DFT results

r2SCAN with HSE06 band edges predicts that the SiGe(100)–HfRh interface (remark: this method failed its lab check) has a ΦBn of 0.65 eV and a ΦBp of 0.38 eV. r2SCAN with hybrid band edges gives a 1L-WS2 channel with an a-Ti0.6Sc0.4O1.8 dielectric (remark: a learned potential made the glass; this method failed its lab check) a CBO (Ti0.6Sc0.4O1.8 minus WS2) of 0.622 eV and a VBO (barrier for holes from WS2 into Ti0.6Sc0.4O1.8) of 2.236 eV. r2SCAN with HSE06 band edges predicts that the Si(110)–TaSi2 interface, with interfacial Hf (remark: this method failed its lab check) has a ΦBn of 0.50 eV and a ΦBp of 0.62 eV. r2SCAN with HSE06 band edges predicts that the AlN(000-1)–HfNi2Si2 interface (remark: this method failed its lab check) has a ΦBn of 2.22 eV and a ΦBp of 3.39 eV. r2SCAN with HSE06 band edges gives the GaN(10-10)–Ti3Pd5 interface (remark: this method failed its lab check) a ΦBn of 0.65 eV and a ΦBp of 2.51 eV. r2SCAN with hybrid band edges gives a GaN channel with an a-GaTaO4 dielectric (remark: a learned potential made the glass; this method failed a lab check: barrier for electrons) a CBO (GaTaO4 minus GaN) of 1.713 eV. r2SCAN+rVV10 with HSE06 band edges predicts that an YSi(001) contact to CaTiO3(010) (remark: this method failed a lab check: a barrier's change between two metals on one substrate) has a ΦBn of 0.23 eV and a ΦBp of 3.70 eV. r2SCAN with HSE06 band edges gives the InP(110)–ScB12 interface (remark: this method failed its lab check) a ΦBn of -0.21 eV and a ΦBp of 1.54 eV.